reaction Ru(EtCp)(dmpd)* → Ru(cyclo[C(CHCH3)CHCHCHCH])(dmpd)* + H* on Ru(0001) precovered with 3.8 NH per nm², 1.59 nm² cell, dmpd: 2,4-dimethylpentadienyl | harmonic transition-state theory on r2SCAN+rVV10//rev-vdW-DF2 (remark: the same calculation in rev-vdW-DF2 missed its lab check on clean surfaces' barriers; any barrier to entering the layer is left out; may be too fast, as any rise to the separated fragments isn't counted) | log10 of the reactive uptake coefficient at 300 °C, excluding site blocking by the layer: 0.0
the reaction HCOOH* → HCOO* + H* on Mo(110) precovered with 10.7 O per nm², 1.12 nm² cell | harmonic transition-state theory on rev-vdW-DF2 (remark: this method missed its lab check on clean surfaces' barriers; the layer has a lower arrangement that the search missed; counts from the reactant's rearranged layer; the top may be too high, as its layer is in a higher form than the reactant's; any barrier to entering the layer is left out) | log10 of the reactive uptake coefficient at 300 °C, excluding site blocking by the layer: -2.5
reaction Rh(cod)(Cp)* → Rh(cod)* + (Cp)* on Rh(111) precovered with 10.2 H per nm², 1.57 nm² cell, cod: 1,5-cyclooctadiene | harmonic transition-state theory on rev-vdW-DF2 (remark: this method missed its lab check on clean surfaces' barriers; any barrier to entering the layer is left out; the saddle is mainly another motion than the bond's breaking; may be too fast, as any rise to the separated fragments isn't counted) | log10 of the reactive uptake coefficient at 300 °C, excluding site blocking by the layer: -0.2